DFT results

gas-phase reaction MgCp(SiH3) → MgCp + SiH3 | ωB97M(2)//PBE0-D3(BJ) (remark: not checked against measurements) | bond dissociation enthalpy, ΔH_298 249.5 kJ mol⁻¹
NiCl2(10-14) with a single extra NiCl2 formula unit, reaction Ni(NH3)2* + 2 Cl* → NiCl2(NH3)2(g) at the added Ni atom (originally bonded to 4 Cl), 1.44 nm² supercell | r2SCAN+rVV10 (remark: not checked against measurements; another spin state is close in energy) | energy change on desorption of the etch product 2.06 eV
the gas-phase reaction SiMe2(NMe2)2 + H2O → SiMe(NMe2)2(OH) + CH4 | ωB97M-V//PBE0-D3(BJ) (remark: not checked against measurements; the barrier from the reactants' complex may be much higher) | ΔH‡ (298 K), one step, relative to separated reactants 186.0 kJ mol⁻¹ | single-step Gibbs energy of the transition state relative to separated reactants at 298 K and 1 bar 237 kJ mol⁻¹ | single-step Gibbs energy of the transition state relative to separated reactants at 500 K and 1 bar 272 kJ mol⁻¹ | single-step Gibbs energy of the transition state relative to separated reactants at 700 K and 1 bar 305 kJ mol⁻¹
CF2(ads) on C-precovered Ru(0001) with an C areal density of 3.9 × 10^14 cm⁻², supercell area of 1.02 nm² | rev-vdW-DF2 (remark: the search may have missed a lower arrangement of the layer) | q_Bader(ads) -0.41 e | work function change upon adsorption, ΔΦ 0.14 eV | highest harmonic wavenumber of the adsorbate 1052 cm^-1
an isolated pair of neutral K and Ca atoms, lowest electronic state found, relative to the separate atoms | scalar-relativistic LDA (remark: not checked against measurements) | pair potential V(r) at r = 1.1 Å 64.94 eV | pair potential V(r) at r = 1.2 Å 45.92 eV | pair potential V(r) at r = 1.3 Å 32.73 eV | pair potential V(r) at r = 1.4 Å 23.46 eV | pair potential V(r) at r = 1.5 Å 16.86 eV | pair potential V(r) at r = 1.6 Å 12.17 eV
reaction Si(OH)3-OTi(OH)3 + OH⁻ (aqueous Si–O cleavage, Ti silicate cluster model), 3 additional explicit water molecules, 1 M etchant, associative mechanism | ωB97M-V/SMD//B3LYP-D4 (remark: this method missed its lab check; includes the metal's uptake of water; the metal may hold too few waters; forms with a further bridge, which can be much lower, were left out) | relative Gibbs energy of the pre-reactive complex (25 °C, separated reactants as zero) -55.1 kJ mol⁻¹ | first transition-state Gibbs energy referenced to infinitely separated reactants (silicon–oxygen bond formation and 2 hydrogen transfers, 25 °C) 26.5 kJ mol⁻¹ | Gibbs free energy of the intermediate (adduct) relative to the separated reactants at 25 °C -6.0 kJ mol⁻¹ | ΔG of TS2 vs. separated reactants (Si–O cleavage, 25 °C) 5.8 kJ mol⁻¹ | G_rel of the product complex (25 °C, reference: infinitely separated reactants) -29.9 kJ mol⁻¹
dissociative electron ionisation of an isolated Y(SiH3)3 molecule into Y(SiH3)2⁺, neutral SiH3 and 2 outgoing electrons | CCSD(T)//ωB97X-D3(BJ) (remark: not checked against measurements; a ground state's spin is unsure) | 0 K thermochemical threshold energy 8.76 eV
isolated neutral Sc–Au diatomic system, lowest-lying state found, central collision (b = 0), energy in the centre-of-mass frame | scalar-relativistic PBE0 (remark: not checked against measurements) | minimum interatomic separation R_min in a collision at 1000 eV 0.637 Å | minimum interatomic separation R_min in a collision at 3000 eV 0.4521 Å
magnesia (Fm-3m, cubic), cobalt on the magnesium site | DD-RSH-CAM | nearest-neighbour Co–O distance, charge state +3 1.86 Å | distance of the Co atom from the lattice site, charge +3 0.22 Å | nearest-neighbour Co–O distance, charge state +1 1.97 Å | distance of the Co atom from the lattice site, charge +1 0.00 Å | nearest-neighbour Co–O distance, charge state 0 2.12 Å | distance of the Co atom from the lattice site, charge 0 0.00 Å
amorphous In-Ga-Zn oxide (In:Ga:Zn = 1:1:2), O atom (bonded to 1 In, 1 Ga and 1 Zn at 1.83 to 2.12 Å), defect-free, quenched sample 5 | DFT (r2SCAN) (remark: such values missed their lab check; a learned potential made the glass) | C_Q(¹⁷O) 5.65 MHz | ηQ 0.24
Si-centred dangling bond with O₂Si back-bonds near the interface of SiO2 grown on Si(110), 1.4 Å into the amorphous SiO2 from interface 1, total charge 0, reaction: Si-H + H2O → Si-OH + H2 | r2SCAN+rVV10 + transition-state theory with a kT/h prefactor (remark: one path at one site in one model; the products have a lower arrangement; not checked against measurements) | zero-point-corrected log10 of the reverse reaction rate in s⁻¹ at 125 °C -8.9 | zero-point-corrected log10 of the reverse reaction rate in s⁻¹ at 400 °C 0.2
V_O near the SiO2/4H-SiC interface, polar (0001) and (000-1) faces, 2.6 Å into a-SiO2 from interface 1 (a-SiO2 on Si-face (0001) 4H-SiC), 2 Si neighbors | hybrid DFT (HSE06) (remark: one site in one model; the carrier is trapped on other atoms nearby; this method missed its lab check) | isotropic C-13 HFC of the atom with the most spin, q = +1 84.2 MHz
the gas-phase protolysis TiCpCl3 + CH3OH → Ti(CH3O)CpCl2 + HCl | transition-state theory with Eckart tunneling on ωB97M-V//ωB97X-D3(BJ) (remark: this method missed its lab check on rates) | log10 of the reaction efficiency k/k_coll at 100 °C in the high-pressure limit -10.9 | log10 of the reaction efficiency k/k_coll at 200 °C in the high-pressure limit -9.9 | log10 of the reaction efficiency k/k_coll at 300 °C in the high-pressure limit -9.3 | log10 of the reaction efficiency k/k_coll at 400 °C in the high-pressure limit -8.9
thermal ALD of NiAl on Al/Ni-terminated NiAl(110) from NiCp(NO), then Al(CH3CH(CH2)CH3)3, doses: 10 Pa for 2 s then 100 Pa for 10 s, with 5 s purges | a mean-field microkinetic model on r2SCAN+rVV10//rev-vdW-DF2 (worse than guessing on published processes) (remark: this model missed its lab check; the model has no sink for the precursor's carbon, so any that stays limits growth; no growth of NiAl, with solid C favoured; that may be false, as this functional puts deposition too far uphill; not yet steady) | net Al GPC at 300 °C 0.00 atoms/nm² | net Ni GPC at 300 °C 0.00 atoms/nm²
the transition state for diffusion of N into the Ir(111) surface, the most weakly bound atom of an adsorbed layer of 10.3 N atoms/nm² (6 per cell), with the others left on the surface, between its most stable site up to 2.15 Å deep and that 2.15 to 4.3 Å deep | rev-vdW-DF2 | lower of the two N vibrational frequencies perpendicular to the path (host atoms fixed) 546 cm^-1 | higher of the two N vibrational frequencies perpendicular to the path (host atoms fixed) 808 cm^-1
inward migration of atomic silicon at the (110) surface of tantalum, 1.6 Si atoms/nm², from its most stable site on the surface to that 2.15 to 4.3 Å deep | RPBE + harmonic transition-state theory on rescaled rev-vdW-DF2 geometries and vibrations (remark: not checked against measurements; the saddle leads to a state with a displaced host atom) | log₁₀(k/s⁻¹) at 200 °C -31.2 | log₁₀(k/s⁻¹) at 300 °C -23.6 | log₁₀(k/s⁻¹) at 400 °C -18.3
gas-phase dissociative electron attachment e⁻ + SiH2MeCl → SiH2Me⁻ + Cl | PBE0-D3(BJ)//ωB97X-D3(BJ) (remark: not checked against measurements) | 0 K thermochemical threshold energy 3.69 eV
aqueous Si–N cleavage of the Si(NH2)F2-NHSiH3 cluster model of SiN_x with water as the reactant and H3PO4 as the promoter, 3 additional explicit water molecules, 1 M etchant, associative mechanism | r2SCAN-D4/SMD//B3LYP-D4 (remark: this method missed its lab check) | free energy of the seventh intermediate, an adduct, with respect to the isolated reactants at 25 °C -64.2 kJ mol⁻¹ | Gibbs energy of the eighth transition state relative to the separated reactants (Si-N breaks, 25 °C) -17.3 kJ/mol | G_rel of the product complex (25 °C, reference: infinitely separated reactants) -72.9 kJ mol⁻¹
Zn-atom interstitial in amorphous SiCN:H film material with hydrogen concentration of 39 at.%, midgap Fermi level | DD-PBE0 on r2SCAN geometries (remark: not checked against measurements; the glass is a bond-switching model; no lower charge was tried) | most stable charge state 0.00 e
Co(0001) (clean surface), surface Co atom (bonded to 9 Co, and to Al of the adsorbate; level with the adsorbate-free surface's top heavy atom; one of 3 alike) beside reacted AlEt3 (split into C4H10Al (on Co) and C2H5 (on Co)), surface coverage 1.19 nm⁻² | RPBE ΔSCF on r2SCAN+rVV10 geometries (remark: its lab check passed, but had no case like this; other products may be lower; about the mean of a spin-split line) | Co 2p3/2 CLS relative to the substrate component -0.11 eV
gaseous TaF4(NCO), name: tetrafluoro(isocyanato)tantalum | B2GP-PLYP-D3(BJ)//ωB97X-D3(BJ) (remark: not checked against measurements) | vertical IE 12.38 eV | adiabatic IP 11.01 eV | E(neutral) − E(anion) with both at the neutral equilibrium geometry 0.84 eV | adiabatic electron affinity (EA_a) 1.39 eV | vertical detachment energy of the anion 2.59 eV
RuTi (Pm-3m, cubic), glide on (112) with slip vector 1/2[11-1] | DFT (r2SCAN) (remark: not checked against measurements) | unstable stacking fault energy γ_usf with relaxation only normal to the slip plane 1790 mJ/m² | fractional slip displacement at the energy maximum, relaxed only along the plane normal 0.48 | theoretical shear strength from the maximum slope of the γ-surface slip path, with relaxation only perpendicular to the slip plane 24.15 GPa | γ-surface energy at the full slip vector, atoms relaxed only perpendicular to the slip plane 1519 mJ/m²
I⁻ formation from gaseous BFI by electron-induced ion-pair dissociation, leaving BF⁺ | B2GP-PLYP-D3(BJ)//ωB97X-D3(BJ) (remark: not checked against measurements) | 0 K thermochemical threshold energy 9.30 eV
bare Rh(111), surface Rh atom (bonded to H and 9 Rh, and to C of the adsorbate; level with the adsorbate-free surface's top heavy atom) beside intact adsorbed MgCp2, coverage 1.01 per nm² | r2SCAN on r2SCAN+rVV10 geometries (remark: partly dissociated, with a bond stretched by over 18%; at best metastable, as a reacted form is lower) | Bader effective charge of rhodium in the ground state -0.01 e | QTAIM charge of Rh in the presence of the core hole, including the hole's charge -0.12 e